Benchmark for PdF2 (Pa-3)

Formation energy: calculated: DFT-PBEsol -1.041 eV/atom; r2SCAN0 -1.683 eV/atom; BEEF-vdW -1.169 eV/atom; DFT-HSE06 -1.367 eV/atom; DFT-r2SCAN -1.413 eV/atom | experiment: -495 kJ/mol, or -1.71 eV/atom (formation enthalpy, cubic (fluorite-type))
Lattice constant a: calculated: DFT-r2SCAN 5.29 Å; DFT-PBEsol 5.27 Å | experiment: 5.322 Å (high-pressure cubic); 5.32 Å (cubic, distorted fluorite type)